{"compound": "Li3N", "space_group": "#221", "method": "HSE06", "formation energy [eV/atom]": -0.40, "observed": "Li3N (P6/mmm): formation enthalpy = -164.6 kJ/mol (298 K)"}
{"compound": "Ge3Si2C", "space_group": "P3m1", "system": "-3% uniaxial strain along [0001]", "method": "PBEsol", "density of states within about 0.4 eV of the Fermi level [states/eV per atom]": 0.149, "energy relative to the unstrained cell [meV/atom]": 11.63, "uniaxial stress, positive in tension [GPa]": -6.805}
{"compound": "NbB2", "space_group": "#191", "system": "constrained to the CrB2 lattice", "method": "LDA+SOC", "computed band gap [eV]": 0.00, "observed": "unstrained NbB2 (phase not stated): band gap = 0 eV (metallic, no gap)"}
{"compound": "RhV3Ta2", "space_group": "#166", "method": "WC", "density of states within about 0.2 eV of the Fermi level [states/eV per atom]": 1.104}